[HSE06 hybrid DFT] tetragonal Hf3Nb2C3N2 (space group No. 139), (110)-oriented surface, 9.0 Å thin film: calculated electronic band gap = 0.00 eV